{"formula": "Mg3CdCu2", "sg": "P4/mmm, No. 123", "xc": "HSE06", "remark": "doubtful: it relaxed to a cell whose proportions differ from the given one's by over 8%", "near-Fermi-level density of states (DOS, window half-width ≈ 0.2 eV) [states/eV per atom]": 0.231}
{"formula": "Rb2GeCl5Br", "sg": "I4mm, No. 107", "xc": "PBEsol", "static dielectric constant κ": 7.3}
{"formula": "TiP-type ZrAs", "case": "sheared by +1.8% between the [11-20] and [0001] axes", "xc": "PBEsol", "dimensionless electron–phonon coupling λ_el-ph": 0.212, "mean free path l_e of conduction electrons at room temperature [nm]": 9.572}
{"formula": "Hf3ZrGe4Sb4", "sg": "I4mm", "case": "at 2 GPa", "xc": "HISS", "V/N [A^3/atom]": 20.1}
{"formula": "Ca3SnSe4", "sg": "P4/mmm, No. 123", "case": "at p = 0.5 GPa", "xc": "vdW-DF3-opt1", "V/N [A^3/atom]": 25.6}
{"formula": "Ag3Ga", "sg": "Pm-3m, No. 221", "case": "ε_biax = +1.6% in the (111) plane", "xc": "HSE06", "near-Fermi-level density of states (DOS, window half-width ≈ 0.2 eV) [states/eV per atom]": 0.286, "Fermi-surface average of v_F [10⁵ m/s]": 12.60, "E(ε) − E(0) [meV/atom]": 4.073, "mean in-plane normal stress in the tension-positive convention [GPa]": 2.300}
{"formula": "ZnCo3Ge2", "sg": "P6/mmm, No. 191", "xc": "LDA", "magnetic moment per atom [Bohr magnetons per atom]": 0.13}
{"formula": "BeZnI2Br2", "sg": "C2, No. 5", "xc": "rVV10", "formation enthalpy [eV/atom]": -1.01}